Computed values

[AM05] NiTa2O6 in P42/mnm, Cd substituting for Ni, 1 in 4: net spin moment of the cell = 6 μB, largest spin moment on one atom = 1.546 μB
[rVV10] monoclinic WCl3Br in C2/m, no. 12, substitutional Se on the Br site, 1 in 6 (remark: doubtful): net spin moment of the cell = 0.166 μB, largest spin moment on one atom = 0.021 μB
[DD-r²SCANH] trigonal MgPb2Se3 in P-3m1, no. 164, neutral antisite Pb on the Se sublattice (site 4 of 4), 48-atom cell (remark: doubtful: the moment doesn't fit the electron count, so bands are partly filled on this k-mesh): net spin moment of the cell = 2.5 μB, largest spin moment on one atom = 0.706 μB
[TASK] orthorhombic AlBP2 in Pmn2_1, no. 31, neutral vacancy on the P sublattice (4-fold site), 32-atom cell: net spin moment of the cell = 1 μB, largest spin moment on one atom = 0.123 μB